| Crystal | Symmetry | Functional | Result |
|---|---|---|---|
| AgIBr | P-1 | r2SCAN+rVV10 shifted to the HSE06 gap | static index of refraction (electronic only) 2.66; high-frequency relative permittivity 7.10; refractive index at a wavelength of 589 nm 2.86; long-wavelength Δn 1.513; optical anisotropy Δn (589 nm) 1.779; energy at which direct absorption first reaches 1 per micrometre 1.77 eV |
| MgPtF$_{6}$ | C2/m, #12 | r2SCAN+rVV10 | C$_{46}$ 3.8 GPa |
| ScMgIrCu | F$\bar{4}$3m, #216 | r²SCAN | reflectivity at 450 nm 42 %; reflectivity at 550 nm 47 %; reflectivity at 633 nm 64 %; reflectivity at 650 nm 66 % |
| Fr$_{2}$TcBr$_{6}$ | Fm$\bar{3}$m, #225 | r2SCAN+rVV10 | electric field gradient V$_{zz}$ at Fr 0.099 ×10²¹ V/m²; asymmetry parameter of the electric field gradient at Fr 0.00; electric field gradient V$_{zz}$ at Tc -0.006 ×10²¹ V/m²; asymmetry parameter of the electric field gradient at Tc 0.00; abs(C$_{Q}$) for Tc 0.020 MHz; highest Tc NQR frequency 0.003 MHz |